| Compound | Case | Functional | Remark | Result |
|---|---|---|---|---|
| otherwise H-covered 3C-SiC(001)-2×1 | reaction H2O(g) → OH* + H* (dissociative adsorption) at the two atoms of one dimer (bare Si and bare Si), 1.52 nm² cell | rev-vdW-DF2//r2SCAN+rVV10 | not checked against measurements | reactant adsorption energy (negative if bound) -1.10 eV; reaction energy from separated reactants to product -3.60 eV |
| hydroxylated (-111) surface of monoclinic HfO2, bearing 2.3 terminal and 2.3 bridging OH groups per square nanometre | reaction O-H* + Sb(NMe2)3 → O-Sb(NMe2)2* + HNMe2 (first ligand exchange), 1.31 nm² cell | RPBE//r2SCAN+rVV10 | not checked against measurements | reactant adsorption energy (negative if bound) 0.45 eV; net reaction energy including product desorption, from separated reactants to separated products -0.42 eV; ΔE_rxn from the separated reactants to the separated products, at the most favourable site found -0.36 eV; reaction energy from separated reactants to adsorbed products, before desorption 0.18 eV; E_des (product) -0.61 eV |
| α-cristobalite SiO2(101) with 4.9 single silanols per nm² | reaction Mg-O-H* + Ti(OMe)4 → Mg-O-Ti(OMe)3* + MeOH (next cycle's ligand exchange; following O-H* + MgCp2 → O-Mg(C5H5)* + CpH and then O-Mg(C5H5)* + H2O → O-Mg(OH)* + CpH; the grafted Mg is bonded to two O and one OH of the surface), 1.63 nm² cell | HSE06-D3(BJ)//r2SCAN+rVV10 | not checked against measurements; the starting surface has a lower form | E_ads before reaction (negative = bound) -2.06 eV; reaction energy after byproduct desorption, relative to the separated reactants -0.92 eV; reaction energy from isolated reactants to adsorbed products (before desorption) -1.70 eV; energy cost of releasing the product molecule from the surface into the gas phase 0.78 eV |
| Si(100)-(2×1):Br with one Br on each dimer atom | etch step (*Si)2SiBr2 + Br2(g) → (*Si)SiBr3 + *SiBr (Br2 breaking the Si-Si back bond; once the site has reacted with 1 Br2), 1.18 nm² cell | r2SCAN+rVV10 | not checked against measurements; includes the strain of a crowded layer; one ligand starts as a bridge to another atom | reactant adsorption energy before reaction (negative means binding) -0.32 eV |
| H-terminated Ge(111) with one H per top-layer Ge atom | reaction Ge-H* + InMe3 → Ge-InMe2* + CH4 (ligand exchange on a hydrogen-ended surface), 1.25 nm² cell | ωB97M-V//r2SCAN+rVV10 | not checked against measurements | reactant adsorption energy (negative if bound) -0.44 eV; net reaction energy including product desorption, from separated reactants to separated products -1.38 eV; reaction energy from separated reactants to adsorbed products, before desorption -1.59 eV; E_des (product) 0.20 eV |
| clean GaAs(110) surface under +3.0% in-plane strain | reaction AsH3(g) → AsH2* + H* (dissociative adsorption; AsH2 goes to the Ga atom and H to the As atom) at two bonded surface atoms (bare Ga and bare As), 1.44 nm² cell | RPBE//r2SCAN+rVV10 | not checked against measurements | reactant adsorption energy (negative if bound) -0.07 eV; reaction energy from separated reactants to product -0.20 eV |
| (100) surface of Si0.5Ge0.5 in the 2×1 reconstruction with one H at each end of every dimer | etch step (*Ge)(*Si)(*SiH)Ge(OH) + H2O(g) → (*Si)(*SiH)Ge(OH)2 + *GeH (H2O breaking the Ge-Ge back bond), at the Ge that starts bonded to O at 1.81, Si at 2.40, Si at 2.47 and Ge at 2.45 Å, whose 2.45 Å bond breaks, 1.22 nm² cell | r2SCAN+rVV10 | not checked against measurements; one random arrangement of the alloy | E_ads of the reactant (negative if bound) -0.50 eV; product energy relative to the separated reactants 0.51 eV |
| β-Si3N4(0001) with surface group densities of 6.0 nm⁻² for NH2 and 6.0 nm⁻² for NH | etch step (*N)2HfF2 + HCl(g) → (*N)HfClF2 + *NH (HCl breaking the Hf-N back bond; once the site has reacted with 1 HF; Hf in place of the reacting Si atom; the site also has a dative bond to *NH; the site also has a dative bond to *NH2), 1.50 nm² cell | HSE06-D3(BJ)//r2SCAN+rVV10 | not checked against measurements; a proton is already shared or passed in the adsorbed state | E_ads of the reactant (negative if bound) -1.20 eV |
| α-Al2O3(0001) bearing 15.3 bridging OH per nm² (hydroxylated) | reaction O-H* + PCl3 → O-PCl2* + HCl (first ligand exchange), 1.37 nm² cell | HSE06-D3(BJ)//r2SCAN+rVV10 | not checked against measurements | E_ads before reaction (negative = bound) -0.69 eV; reaction energy after byproduct desorption, relative to the separated reactants -0.60 eV; energy of the separated products relative to the separated reactants for the best site identified -0.74 eV; reaction energy from isolated reactants to adsorbed products (before desorption) -1.23 eV; energy cost of releasing the product molecule from the surface into the gas phase 0.64 eV |
| clean InAs(001)-(2×4)β2 | reaction H2S(g) → SH* + H* (dissociative adsorption; SH goes to the In atom and H to the As atom) at a threefold atom at the trench's edge and the dimer atom that it bears (bare In and bare As), 2.96 nm² cell | rev-vdW-DF2//r2SCAN+rVV10 | not checked against measurements | reactant adsorption energy (negative if bound) -0.56 eV; reaction energy from separated reactants to product -0.69 eV |
| clean AlN(10-10) | reaction GeH4(g) → GeH3* + H* (dissociative adsorption; GeH3 goes to the N atom and H to the Al atom) at two bonded surface atoms (bare Al and bare N), 1.23 nm² cell | rev-vdW-DF2//r2SCAN+rVV10 | not checked against measurements | reactant adsorption energy (negative if bound) -0.49 eV; reaction energy from separated reactants to product -1.88 eV; energy of reaction from isolated reactants to product, at the best site identified -2.16 eV |
| (01-12) surface of InF3 | ligand transfer F* + SiCl3(CH3) → Cl* + SiFCl2(CH3), which hands Cl to a top In atom (originally bonded to 6 F), 1.17 nm² cell | RPBE//r2SCAN+rVV10 | not checked against measurements | reactant adsorption energy before reaction (negative means binding) 0.40 eV; reaction energy ΔE = E(separated products) − E(separated reactants) -0.66 eV; reaction energy from the separated reactants to the adsorbed products, before desorption -0.13 eV; reaction energy of the product desorption step -0.53 eV |
| (100) surface of LiF | ligand transfer F* + Hhfac → hfac* + HF, which hands hfac to a top Li atom (originally bonded to 5 F), 1.18 nm² cell | r2SCAN+rVV10 | not checked against measurements | reactant adsorption energy before reaction (negative means binding) -0.82 eV; ΔE (separated reactants → separated products, most stable surface structure found) 0.64 eV |
| otherwise clean InP(111)A-2x2 | reaction AsH3(g) + Cl* → AsH2* + HCl(g) (exchange with a surface group; the molecule's H atom bonds to the surface group's Cl atom, and the rest of the molecule stays on the surface) at a surface In atom, a neighbouring P bears H, 1.80 nm² cell | rev-vdW-DF2//r2SCAN+rVV10 | not checked against measurements | reactant adsorption energy (negative if bound) -0.45 eV; net reaction energy including product desorption, from separated reactants to separated products 0.87 eV; reaction energy from separated reactants to adsorbed products, before desorption 0.47 eV; E_des (product) 0.40 eV |
| a-InGaZnO4 (6.9 OH/nm²) | reaction OH* + NH3 → NH2* + H2O (surface group's replacement), 1.16 nm² cell | rev-vdW-DF2//r2SCAN+rVV10 | not checked against measurements; one patch of a glass that a learned potential made | E_ads before reaction (negative = bound) -0.94 eV; reaction energy after byproduct desorption, relative to the separated reactants 0.26 eV; reaction energy from isolated reactants to adsorbed products (before desorption) -0.71 eV; energy cost of releasing the product molecule from the surface into the gas phase 0.97 eV |
| clean (110) surface of GaAs | reaction AsH3(g) → AsH2* + H* (dissociative adsorption; AsH2 goes to the Al atom and H to the As atom) at two bonded surface atoms (bare Al and bare As), 1.35 nm² cell | HSE06-D3(BJ)//r2SCAN+rVV10 | not checked against measurements | reactant adsorption energy (negative if bound) -1.01 eV; reaction energy from separated reactants to product -0.51 eV; energy of reaction from isolated reactants to product, at the best site identified -1.10 eV |